Calculated properties

compound & case & functional & remark & ⁶⁷Zn C_Q [MHz] \\
\hline
a-InGaZnO$_4$ obtained at a quenching rate of 3 K ps⁻¹ & Zn atom (bonded to 4 O; 3.66 Å from the defect) at an O vacancy (charge +2; the missing O was bonded to 1 In and 2 Ga; nearest metals Ga at 2.4 Å, Zn at 2.7 Å, Ga at 2.7 Å, In at 2.8 Å and Zn at 2.8 Å) & LAK on r²SCAN geometries & such values missed their lab check; a learned potential made the glass & 22.2 \\